DFT results

Formula; Case; Theory; Remark; Result
interfacial Ge dangling bond (Si₂Ge back-bonds) at SiO₂ on unstrained Si₀.₅Ge₀.₅(001); 0.5 Å into the Si0.5Ge0.5 from interface 2, total charge 0, reaction: Ge• + HCl → Ge-Cl + H; HISS; "one path at one site in one model; the released atom ends up bonded, not free; not checked against measurements"; "energy of the initial state relative to the neutral dangling bond alone and HCl in the gas 0.75 eV; energy of the final state relative to the neutral dangling bond alone and HCl in the gas 0.13 eV"
dangling bond on a Ge atom back-bonded to two Ge and one Si, near the interface between SiO₂ and unstrained Si₀.₂₅Ge₀.₇₅(001); 0.5 Å into the Si0.25Ge0.75 from interface 2, total charge 0, reaction: Ge• + HCl → Ge-Cl + H; LC-ωPBE; "one path at one site in one model; the released atom ends up bonded, not free; an end point may not be fully relaxed; the path dips below its start; the reactants have a lower arrangement; not checked against measurements"; energy of the initial state relative to the neutral dangling bond alone and HCl in the gas 0.76 eV